With GGA-PBEsol, we obtain for InGa2BAs2P2 (space group Cm, no. 8) a calculated band gap of 0.27 eV.